First-principles data

| Compound | Case | Theory | Remark | Quadrupole coupling C_Q of ¹⁷O [MHz] |
|---|---|---|---|---|
| InGaZnO4 (amorphous, low density, 5.24 g/cm³) | O atom (bonded to 1 Ga and 2 Zn at 1.81 to 1.95 Å), sample 5, generated by quenching, no defect introduced | HSE06 on r²SCAN geometries | such values missed their lab check; a learned potential made the glass; the sign means little, as η is near 1 | 4.20 |